Simulation summary

| crystal | space group | functional | mean Si–neighbor distance (12 nearest neighbors) [angstrom] |
|---|---|---|---|
| ordered Rh₇Si₀.₅Ge₀.₅ | Fmm2, No. 42 | r2SCAN meta-GGA | 2.671 |